First-principles data

TiPtS2Se2 (P2/m), on the lattice of ZrPtS2Se2 | PBE+D3(BJ) | mean distance to the nearest neighbour 2.470 Å | mean distance from the Ti site to its 6 nearest neighbours 2.505 Å
CdZn5S3Se3 (Cm), +3% biaxial strain in the (100) plane, other dimensions held | DFT-LDA | mean distance to the nearest neighbour 2.395 Å | shortest distance from Se to its first shell of neighbours 2.420 Å | longest distance from Se to its first shell of neighbours 2.599 Å
MoWSSe3 (P3m1), sheared by +4.5% between the [1-100] and [11-20] axes | rev-vdW-DF2 | mean distance to the nearest neighbour 2.484 Å | shortest distance from S to its first shell of neighbours 2.413 Å | longest distance from S to its first shell of neighbours 2.447 Å
Ni (Fm-3m), +1.6% uniaxial strain along [001], other dimensions held | GGA-PBEsol | mean distance to the nearest neighbour 2.448 Å | shortest distance from Ni to its first shell of neighbours 2.448 Å | longest distance from Ni to its first shell of neighbours 2.468 Å
MgH2SeO5 (C2/c), on the lattice of MgH2SO5 | GGA-PBEsol | mean distance to the nearest neighbour 1.453 Å | mean distance from the Se site to its 4 nearest neighbours 1.645 Å
Ni12Mo2NbTa (Pmm2), biaxially strained by -2.25% in the (001) plane, cell otherwise fixed | DFT-LDA | mean distance to the nearest neighbour 2.406 Å | shortest distance from Ta to its first shell of neighbours 2.426 Å | longest distance from Ta to its first shell of neighbours 2.547 Å
rock-salt TiN (Fm-3m), +3% shear strain between [001] and [110] | GGA-PBE | mean distance to the nearest neighbour 2.124 Å | shortest distance from Ti to its first shell of neighbours 2.124 Å | longest distance from Ti to its first shell of neighbours 2.124 Å
Hf3TiS8 (P-4m2), on the lattice of Hf3ZrS8 | GGA-PBE | mean distance to the nearest neighbour 2.517 Å | mean distance from the Ti site to its 4 nearest neighbours 2.482 Å
AlGaB3N5 (R3m), biaxially strained by +1.5% in the (11-20) plane, cell otherwise fixed | GGA-PBEsol | mean distance to the nearest neighbour 1.639 Å | shortest distance from Ga to its first shell of neighbours 1.844 Å | longest distance from Ga to its first shell of neighbours 1.922 Å
GaIn3TeSe3 (P3m1), uniaxial [11-20] strain of +2%, laterally clamped | PBE+D3(BJ) | mean distance to the nearest neighbour 2.659 Å | shortest distance from In to its first shell of neighbours 2.625 Å | longest distance from In to its first shell of neighbours 2.798 Å
SnTaTe4, free-standing 2D crystal, both in-plane lattice constants changed by +2% | GGA-PBEsol | mean distance to the nearest neighbour 2.813 Å | height between the outermost atoms 3.402 Å | shortest distance from Sn to its first shell of neighbours 2.981 Å | longest distance from Sn to its first shell of neighbours 3.043 Å
In3BiO6 (R3), biaxially strained by +2% in the (0001) plane, cell otherwise fixed | GGA-PBEsol | mean distance to the nearest neighbour 2.191 Å | shortest distance from In to its first shell of neighbours 2.147 Å | longest distance from In to its first shell of neighbours 2.304 Å
indium monosulfide, free-standing 2D crystal, same cell size and shape as InSe | DFT-LDA | mean distance to the nearest neighbour 2.521 Å | height between the outermost atoms 2.985 Å | mean distance from the S site to its 3 nearest neighbours 2.530 Å
GaIn3P4 (Cm), biaxially strained by +1% in the (100) plane, cell otherwise fixed | GGA-PBE | mean distance to the nearest neighbour 2.501 Å | shortest distance from In to its first shell of neighbours 2.550 Å | longest distance from In to its first shell of neighbours 2.622 Å
CsKH6SnO6 (R3), biaxially strained by +3% in the (0001) plane, cell otherwise fixed | r²SCAN | mean distance to the nearest neighbour 1.304 Å | shortest distance from O to its first shell of neighbours 0.976 Å | longest distance from O to its first shell of neighbours 0.978 Å
MoSnSe4 (P-6m2), biaxially strained by +2.25% in the (0001) plane, cell otherwise fixed | rev-vdW-DF2 | mean distance to the nearest neighbour 2.674 Å | shortest distance from Mo to its first shell of neighbours 2.614 Å | longest distance from Mo to its first shell of neighbours 2.614 Å
LuLa3O6 (Pm), sheared by +1.8% between the [001] and [010] axes | GGA-PBE | mean distance to the nearest neighbour 2.294 Å | shortest distance from Lu to its first shell of neighbours 2.153 Å | longest distance from Lu to its first shell of neighbours 2.430 Å
Ga4PAsSb2 (Ama2), same cell size and shape as In4PAsSb2 | DFT-LDA | mean distance to the nearest neighbour 2.593 Å | mean distance from the Ga site to its 4 nearest neighbours 2.686 Å
Ti3NbO8 (C222), sheared by +1.5% between the [100] and [010] axes | GGA-PBE | mean distance to the nearest neighbour 1.967 Å | shortest distance from Ti to its first shell of neighbours 1.944 Å | longest distance from Ti to its first shell of neighbours 2.018 Å
CuCo7Ta4 (C2/m), biaxially strained by +1% in the (100) plane, cell otherwise fixed | GGA-PBEsol | mean distance to the nearest neighbour 2.478 Å | shortest distance from Cu to its first shell of neighbours 2.360 Å | longest distance from Cu to its first shell of neighbours 2.373 Å
NiTi3Si4 (Pmc21), biaxially strained by +1% in the (001) plane, cell otherwise fixed | GGA-PBE | mean distance to the nearest neighbour 2.456 Å | shortest distance from Si to its first shell of neighbours 2.397 Å | longest distance from Si to its first shell of neighbours 2.802 Å
TaNbC (P-3m1), +1.5% biaxial strain in the (11-20) plane, other dimensions held | GGA-PBE | mean distance to the nearest neighbour 2.205 Å | shortest distance from C to its first shell of neighbours 2.201 Å | longest distance from C to its first shell of neighbours 2.231 Å
gallium telluride, free-standing 2D crystal, uniaxial strain εxx = +0.75%, x ∥ shortest lattice vector | GGA-PBEsol | mean distance to the nearest neighbour 2.551 Å | height between the outermost atoms 4.979 Å | shortest distance from Ga to its first shell of neighbours 2.438 Å | longest distance from Ga to its first shell of neighbours 2.669 Å | transverse strain in the plane -0.175 %
HfSTe, sheet, -1.2% biaxial strain in its plane | GGA-PBEsol | mean distance to the nearest neighbour 2.628 Å | height between the outermost atoms 3.252 Å | shortest distance from S to its first shell of neighbours 2.507 Å | longest distance from S to its first shell of neighbours 2.507 Å
Al2GaN3 (P3m1), uniaxial [0001] strain of +3%, laterally clamped | GGA-PBEsol | mean distance to the nearest neighbour 1.923 Å | shortest distance from Al to its first shell of neighbours 1.915 Å | longest distance from Al to its first shell of neighbours 1.937 Å
zinc thiogallate (I-4), same cell size and shape as ZnGa2Se4 | GGA-PBEsol | mean distance to the nearest neighbour 2.342 Å | mean distance from the S site to its 3 nearest neighbours 2.358 Å
TaGeSi (P3212), biaxially strained by +2% in the (11-20) plane, cell otherwise fixed | GGA-PBEsol | mean distance to the nearest neighbour 2.653 Å | shortest distance from Ta to its first shell of neighbours 2.668 Å | longest distance from Ta to its first shell of neighbours 2.913 Å
Ge5Si (Imm2), +1% biaxial strain in the (001) plane, other dimensions held | GGA-PBEsol | mean distance to the nearest neighbour 2.441 Å | shortest distance from Ge to its first shell of neighbours 2.422 Å | longest distance from Ge to its first shell of neighbours 2.479 Å
AlGaNAs (P3m1), same cell size and shape as GaAlNP | GGA-PBE | mean distance to the nearest neighbour 2.037 Å | mean distance from the As site to its 4 nearest neighbours 2.343 Å
TiMoC2 (P3m1), same cell size and shape as MoSiC2 | GGA-PBEsol | mean distance to the nearest neighbour 1.934 Å | mean distance from the Ti site to its 4 nearest neighbours 1.948 Å
manganese phosphorus trisulfide (C2/m), sheared by +5.4% between the [010] and [100] axes | rev-vdW-DF2 | mean distance to the nearest neighbour 2.141 Å | shortest distance from Mn to its first shell of neighbours 2.539 Å | longest distance from Mn to its first shell of neighbours 2.608 Å
SnTiSi2O8 (Immm), same cell size and shape as SnGeSi2O8 | GGA-PBEsol | mean distance to the nearest neighbour 1.813 Å | mean distance from the Ti site to its 6 nearest neighbours 1.938 Å